DFT results

1. model Ru native oxide: disordered RuO2 overlayer on Ru(0001), 3.8 OH per nm², tricarbonyl(trimethylenemethane)ruthenium adsorbed, surface cell area 1.57 nm²: rev-vdW-DF2//r2SCAN+rVV10 (remark: not checked against measurements; includes a change of the surface's moments; its electronic state is in doubt; one patch of a glass that a learned potential made; the adsorbed molecule has a nearly broken bond) adsorption energy of the intact molecule, negative when bound -0.59 eV
2. non-crystalline HfO2 with 6.7 surface OH groups per square nanometer, trimethylaluminium adsorbed, surface cell area 1.19 nm²: optB88-vdW//r2SCAN+rVV10 (remark: not checked against measurements; one patch of a glass that a learned potential made) adsorption energy of the intact molecule, negative when bound -1.59 eV
3. bare Ru(0001), RuO4 adsorbed on a full inhibitor layer of pivalic acid (bound by tBuCOOH → C5H9O2* + ½ H2; 3.8 per nm²), 1.57 nm² cell: optB88-vdW//r2SCAN+rVV10 (remark: not checked against measurements; its electronic state is in doubt; the inhibitors move aside, over an unknown barrier) adsorption energy of the intact molecule, negative when bound -4.17 eV
4. buckled-dimer p(2×2) phase of the clean Si0.5Ge0.5 (100) face, PCl3 adsorbed, surface cell area 1.22 nm²: optB88-vdW//r2SCAN+rVV10 (remark: not checked against measurements; one random arrangement of the alloy) adsorption energy of the intact molecule, negative when bound -0.93 eV
5. non-crystalline Al2O3 with 7.2 surface OH groups per square nanometer, MoO2Br2 adsorbed on a full inhibitor layer of aniline (bound by aniline + OH* → C6H6N* + H2O; 4.5 per nm²), less one molecule per cell,, surface cell area 1.11 nm²: rev-vdW-DF2//r2SCAN+rVV10 (remark: not checked against measurements; one patch of a glass that a learned potential made; the slab has a lower form) adsorption energy of the intact molecule, negative when bound -0.48 eV
6. 2×1-reconstructed Si(100) with both atoms of each dimer terminated by one H apiece, Si3H8 adsorbed, surface cell area 1.18 nm²: optB88-vdW//r2SCAN+rVV10 (remark: not checked against measurements) adsorption energy of the intact molecule, negative when bound -0.59 eV
7. m-ZrO2(-111) hydroxylated with 4.5 bridging OH nm⁻², bis(ethylcyclopentadienyl)ruthenium adsorbed on a full inhibitor layer of butanal (bound by butanal + H* → C4H9O*; 3.0 per nm²), less one molecule per cell,, surface cell area 1.33 nm²: HSE06-D3(BJ)//r2SCAN+rVV10 (remark: not checked against measurements) adsorption energy of the intact molecule, negative when bound -1.31 eV
8. amorphous Si3N4 with surface densities of 4.3 NH2 and 4.3 NH per nm², C6H6 adsorbed, surface cell area 1.16 nm²: rev-vdW-DF2//r2SCAN+rVV10 (remark: not checked against measurements; one patch of a glass that a learned potential made; the slab has a lower form) adsorption energy of the intact molecule, negative when bound -0.46 eV
9. native copper oxide modeled as Cu2O(100) with 5.6 bridging OH nm⁻², tetrakis(dimethylamido)hafnium adsorbed on a full inhibitor layer of 3-hexyne (bound by hexyne + H* → C6H11*; 2.8 per nm²), surface cell area 1.43 nm²: optB88-vdW//r2SCAN+rVV10 (remark: not checked against measurements) adsorption energy of the intact molecule, negative when bound -0.78 eV
10. non-crystalline SiO2 with 4.1 surface OH groups per square nanometer, H2 adsorbed on a full inhibitor layer of ethanol (bound by EtOH + OH* → C2H5O* + H2O; 3.4 per nm²), surface cell area 1.45 nm²: optB88-vdW//r2SCAN+rVV10 (remark: r2SCAN+rVV10 missed its lab check on layers' densities and losses; one patch of a glass that a learned potential made; the slab has a lower form) adsorption energy of the intact molecule, negative when bound -0.17 eV
11. clean (111) facet of Cu, bis(ethylcyclopentadienyl)ruthenium adsorbed on a full inhibitor layer of butylamine (bound by BuNH2 → C4H10N* + ½ H2; 6.1 per nm²), less one molecule per cell,, surface cell area 1.48 nm²: rev-vdW-DF2//r2SCAN+rVV10 (remark: not checked against measurements) adsorption energy of the intact molecule, negative when bound -0.67 eV
12. clean (110) facet of W, pentanenitrile adsorbed, surface cell area 1.13 nm²: RPBE//r2SCAN+rVV10 (remark: not checked against measurements) adsorption energy of the intact molecule, negative when bound -2.25 eV
13. clean (110) facet of Mo, Mo(CO)6 adsorbed on a full inhibitor layer of butanethiol (bound by BuSH → C4H9S* + ½ H2; 5.9 per nm²), less one molecule per cell,, surface cell area 1.54 nm²: optB88-vdW//r2SCAN+rVV10 (remark: not checked against measurements) adsorption energy of the intact molecule, negative when bound -0.49 eV
14. TiN(100) (clean surface), benzotriazole adsorbed, surface cell area 1.16 nm²: r2SCAN+rVV10 (remark: not checked against measurements) adsorption energy of the intact molecule, negative when bound -1.65 eV
15. native oxide of tungsten, modeled as amorphous WO3 with 4.1 OH per nm², dicarbonyl(cyclopentadienyl)(ethyl)ruthenium adsorbed, surface cell area 1.46 nm²: HSE06-D3(BJ)//r2SCAN+rVV10 (remark: not checked against measurements; one patch of a glass that a learned potential made) adsorption energy of the intact molecule, negative when bound -0.95 eV
16. clean (0001) facet of Co, HfCl4 adsorbed on a full inhibitor layer of acetylacetone (enol) (bound by Hacac → C5H7O2* + ½ H2; 2.7 per nm²), less one molecule per cell,, surface cell area 1.47 nm²: optB88-vdW//r2SCAN+rVV10 (remark: not checked against measurements) adsorption energy of the intact molecule, negative when bound -2.03 eV